First-principles data

In the lab, SiO2 (amorphous, fused silica) shows a band gap of 8.9 eV. With DFT-r2SCAN, we obtain for SiO2 (P6522) a non-SOC r2SCAN band gap of 6.37 eV.
With DFT-r2SCAN, we obtain for HfZr2Co (Cmcm) a mean Hf Bader volume of 20.0 Å^3, a mean Zr Bader volume of 19.0 Å^3 and a mean Co Bader volume of 20.6 Å^3.